{"compound": "W2IrPt", "space_group": "P4/mmm", "method": "PET-OMat-S (machine-learned potential)", "shear modulus (VRH average) [GPa]": 161.1, "Hill Young's modulus EH [GPa]": 409.6, "second-order elastic constant C11 [GPa]": 603.8, "second-order elastic constant C12 [GPa]": 99.96, "second-order elastic constant C13 [GPa]": 192.4, "second-order elastic constant C33 [GPa]": 510.0}
{"compound": "BaIrIn2", "space_group": "Cmcm", "system": "(110) surface, 12.3 Å film", "method": "DFT-HSE06", "workfunction [eV]": 3.8}
{"compound": "La₃InO₃", "space_group": "C2/m", "system": "neutral V_La defect (site 1 of 3), 28-atom cell", "method": "DFT-PBEsol", "remark": "doubtful: it relaxed to a cell whose proportions differ from the given one's by over 8%", "DOS near EF (about ±0.4 eV) [states/eV per atom]": 0.407}
{"compound": "CoPt2Ni4", "space_group": "C2/m", "system": "(100) surface, 8.4 Å film", "method": "DFT-HSE06", "calculated band gap [eV]": 0.0}
{"compound": "MgCrF₆", "space_group": "P312", "method": "PET-OMat-S (machine-learned potential)", "second-order elastic constant C44 [GPa]": 45.49, "Poisson's ratio (Voigt–Reuss–Hill average)": 0.245, "polycrystalline longitudinal sound velocity [km s⁻¹]": 5.511, "vt (polycrystal) [km s⁻¹]": 3.204, "θD from the mean sound velocity [K]": 463.1}
{"compound": "Cu₂ZnSnO₄", "space_group": "Pmm2", "system": "Mg_Cu defect (site 1 of 2), 1 in 8", "method": "rVV10", "remark": "doubtful: the cells may differ in a second way, such as a distortion that only some of them made, so their differences needn't come from the stated change", "DOS near EF (about ±0.4 eV) [states/eV per atom]": 0.263}
{"compound": "TaMn₅Al₄", "space_group": "P4/mmm", "method": "DFT-r2SCAN", "remark": "doubtful", "second-order elastic constant C44 [GPa]": 102.8, "Poisson's ratio (Voigt–Reuss–Hill average)": 0.275, "polycrystalline longitudinal sound velocity [km s⁻¹]": 5.002, "vt (polycrystal) [km s⁻¹]": 2.785, "θD from the mean sound velocity [K]": 379.6}
{"compound": "CaNb3O8", "space_group": "Cm", "system": "neutral Nb interstitial, 36-atom cell, from the pure elements", "method": "DFT-r2SCAN", "formation energy E_f [eV]": 1.6}
{"compound": "Nb₂CuZn₃", "space_group": "P6₃/mmc", "system": "neutral V_Cu defect, 36-atom cell", "method": "r2SCAN+D3(BJ)", "DOS near EF (about ±0.4 eV) [states/eV per atom]": 0.810}
{"compound": "Ag₂HfCl₆", "space_group": "P-31m", "system": "ultrathin sheet, 4 layers", "method": "DFT (LDA)", "remark": "doubtful: the cell may not be fully relaxed", "E_vac − E_VBM [eV]": 7.1}
{"compound": "Ca₂MgIn₆", "space_group": "P-3m1", "method": "DFT-HSE06", "remark": "doubtful: it includes the strain energy of another functional's geometry", "E_form [eV/atom]": -0.3}
{"compound": "LaAl2Sn2", "space_group": "Fmmm", "method": "mBEEF", "calculated band gap [eV]": 0.0}
{"compound": "n = 3 Ruddlesden–Popper Sr₄Ti₃O₁₀", "system": "Ga_Ti defect (site 2 of 2), 16.7% Ga", "method": "DFT-r2SCAN", "a [Å]": 3.903, "c [Å]": 28.18, "mean distance between the dopant and its 6 nearest neighbours [Å]": 1.983, "volume change per atom [%]": 0.060}
{"compound": "LaZnAsN(11-20) surface", "space_group": "R3m", "system": "7.9 Å film", "method": "DFT-r2SCAN", "workfunction [eV]": 4.0}
{"compound": "YPd₂Ga", "system": "(100)-cut slab, about 7 Å thick, with Si for the outermost Ga", "method": "DFT-PBEsol", "workfunction [eV]": 4.4}
{"compound": "WAlO₄", "space_group": "C2/m", "system": "Sc_W defect, 1 in 6", "method": "DD-PBE0", "remark": "doubtful", "calculated largest gap near EF [eV]": 1.835}
{"compound": "Ba2AuP", "space_group": "Fm-3m", "system": "(110) surface, 11.0 Å film", "method": "DFT-HSE06", "avg. NN distance rNN [Å]": 3.294, "slab thickness d between the centres of the outermost atoms [Å]": 8.549, "smallest interatomic separation [Å]": 3.239}
{"compound": "Lu₂BiO₂", "space_group": "I4/mmm", "method": "HSEsol", "calculated band gap [eV]": 0.0, "measured": "band gap = 0 eV (ThCr2Si2 type, a metal, no gap)"}
{"compound": "Nb2Mo3WCr2N4", "space_group": "I4mm", "method": "SCAN+rVV10", "remark": "doubtful", "DOS near EF (about ±0.4 eV) [states/eV per atom]": 0.336, "spin polarisation near the Fermi level [%]": 5.39, "maximum local spin moment [Bohr magnetons]": 2.167}
{"compound": "NbCoP", "space_group": "Pnma", "system": "(100) surface, 9.1 Å film", "method": "HSEsol", "DOS near EF (about ±0.2 eV) [states/eV per atom]": 0.381}
{"compound": "SrCo2Ga3", "space_group": "Cmcm", "system": "Fe substituting for Co, 1 in 8", "method": "r2SCAN+rVV10", "remark": "doubtful: the cells may be in different spin or electronic states, so their differences needn't come from the stated change", "DOS near EF (about ±0.4 eV) [states/eV per atom]": 0.481, "net spin magnetization integrated over the cell [Bohr magnetons]": 12.07}
{"compound": "Ag₄GeSb₃Te₈", "space_group": "R-3m", "system": "Se_Te defect (next to 3 Ag and 3 Sb), 1 in 16", "method": "DFT-r2SCAN", "a [Å]": 8.545, "c [Å]": 20.72, "mean distance between the dopant and its 6 nearest neighbours [Å]": 2.930, "volume change per atom [%]": -0.986}
{"compound": "YFe₄P₁₀Se₂", "space_group": "P1", "system": "far pair", "method": "DFT-HSE06", "calculated highest occupied to lowest unoccupied eigenvalue gap [eV]": 0.000}
{"compound": "La5RuTe4", "space_group": "I4/m", "method": "DFT-r2SCAN", "DOS near EF (about ±0.2 eV) [states/eV per atom]": 0.772}